Simulation summary

PdSi7O16 [No. 1] (middle pair) was studied in DFT (r2SCAN), where its minimum distance between the two palladium atoms equals 4.420 Å.
Within DFT (r2SCAN), Fe7PdB4 [Imma] (middle pair) is found to have a minimum distance between the two palladium atoms of 3.800 Å.
Ag9PdCu6 [Pm] (close pair) was studied in DFT (r2SCAN), where its minimum distance between the two palladium atoms equals 2.810 Å.